{"compound": "BiFeF6", "space_group": "R-3", "method": "r2SCAN+U", "m_e* along c [mₑ]": 35}
{"compound": "monoclinic C4H6CuN8", "space_group": "P21/c", "method": "r2SCAN+rVV10", "m_e* along b [mₑ]": 13, "electron m* at 5° relative to the c axis [mₑ]": 24}
{"compound": "monoclinic Br4I2NpTl2", "space_group": "C2/m", "method": "r2SCAN+rVV10", "m_n* at 2° to the bc-plane normal [mₑ]": 8.7, "electron m* at 2° relative to the c axis [mₑ]": 17, "m_e* along b [mₑ]": 18}
{"compound": "trigonal Al2La3O9Rh", "space_group": "P-3m1", "method": "r²SCAN", "in-plane electron effective mass m*_ab [mₑ]": 1.1, "m_e* along c [mₑ]": 1.9}
{"compound": "monoclinic AuCl2HK4", "space_group": "P2/m", "method": "r2SCAN+rVV10", "m_e* along b [mₑ]": 0.27, "conduction-band effective mass along the [10−1] axis [mₑ]": 1.0, "conduction-band effective mass along the [101] axis [mₑ]": 1.6}
{"compound": "tetragonal AgCs2NpO6", "space_group": "I4/mmm", "method": "r²SCAN", "remark": "Its Ag is formally divalent, but has no moment here. Opposed spins weren't tried, and may lie lower and have a far wider gap, so this state and its values may be false", "in-plane electron effective mass m*_ab [mₑ]": 0.90}
{"compound": "triclinic C15H7FO2", "space_group": "P-1", "method": "r2SCAN+rVV10", "m_e* (15° from [10−1]) [mₑ]": 20, "effective mass of electrons (10° from the normal to the a–c plane) [mₑ]": 35}
{"compound": "rhombohedral CaHfLa2O6", "space_group": "R3", "method": "r²SCAN", "in-plane electron effective mass m*_ab [mₑ]": 7.8, "m_e* along c [mₑ]": 4.9}
{"compound": "monoclinic Br8Cd3Li2", "space_group": "C2/m", "method": "r2SCAN+rVV10", "electron m* at 11° relative to the c axis [mₑ]": 0.35, "electron mass transverse to that direction [mₑ]": 0.32}
{"compound": "triclinic C11H20N2O4", "space_group": "P-1", "method": "r2SCAN+rVV10", "m_n* at 24° to the bc-plane normal [mₑ]": 0.90, "m_e* (15° from [1−10]) [mₑ]": 1.0, "electron m* at 13° relative to the c axis [mₑ]": 3.1}
{"compound": "tetragonal Br5K3Zn", "space_group": "I4/mcm", "method": "r2SCAN+rVV10", "in-plane electron effective mass m*_ab [mₑ]": 0.43, "m_e* along c [mₑ]": 0.38}
{"compound": "orthorhombic Ba2FeS3", "space_group": "Pnma", "method": "r2SCAN+rVV10", "m_e* along b [mₑ]": 7.7, "electron effective mass along the a axis [mₑ]": 26, "m_e* along c [mₑ]": 29}
{"compound": "triclinic C18H9N5", "space_group": "P-1", "method": "r2SCAN+rVV10", "m_e* (15° from [01−1]) [mₑ]": 6.6, "m_e* (13° from [111]) [mₑ]": 18, "m_n* at 25° to the bc-plane normal [mₑ]": 41}
{"compound": "Na3Pu3TeS8", "space_group": "R-3m", "method": "r²SCAN", "in-plane electron effective mass m*_ab [mₑ]": 7.7}
{"compound": "triclinic C16H28N10NiO10", "space_group": "P-1", "method": "r2SCAN+rVV10", "effective electron mass at 16° to the a direction [mₑ]": 20}
{"compound": "Ca2TeS", "space_group": "P63/mmc", "method": "r2SCAN+rVV10", "in-plane electron effective mass m*_ab [mₑ]": 0.44, "m_e* along c [mₑ]": 0.62}
{"compound": "tetragonal BaCa3S4", "space_group": "P4/mmm", "method": "r2SCAN+rVV10", "in-plane electron effective mass m*_ab [mₑ]": 0.33, "m_e* along c [mₑ]": 1.8}
{"compound": "monoclinic AuInSe2", "space_group": "C2", "method": "r2SCAN+rVV10", "m_e* (4° from [10−1]) [mₑ]": 0.18, "m_e* along b [mₑ]": 0.56, "m_e* (17° from [101]) [mₑ]": 0.87}
{"compound": "orthorhombic Fe2Rb3Se4", "space_group": "Pnma", "method": "r2SCAN+rVV10", "m_e* along b [mₑ]": 5.1, "electron effective mass along the a axis [mₑ]": 9.8, "m_e* along c [mₑ]": 12}
{"compound": "Fr2In4O7", "space_group": "P-31m", "method": "r²SCAN", "in-plane electron effective mass m*_ab [mₑ]": 0.24, "m_e* along c [mₑ]": 0.22}
{"compound": "rhombohedral GaO3Sc", "space_group": "R-3", "method": "r²SCAN", "in-plane electron effective mass m*_ab [mₑ]": 2.1, "m_e* along c [mₑ]": 3.6}
{"compound": "rhombohedral FGeSr", "space_group": "R-3m", "method": "r²SCAN", "in-plane electron effective mass m*_ab [mₑ]": 0.073, "m_e* along c [mₑ]": 0.72}
{"compound": "Ba2LaWO6", "space_group": "C2/m", "method": "r2SCAN+U", "m_n* at 3° to the bc-plane normal [mₑ]": 0.66, "electron m* at 3° relative to the c axis [mₑ]": 1.3, "m_e* along b [mₑ]": 1.3}
{"compound": "monoclinic Br3LiSr", "space_group": "C2/c", "method": "r2SCAN+rVV10", "electron m* at 11° relative to the c axis [mₑ]": 0.34, "m_e* along b [mₑ]": 0.38, "m_n* at 11° to the bc-plane normal [mₑ]": 0.42}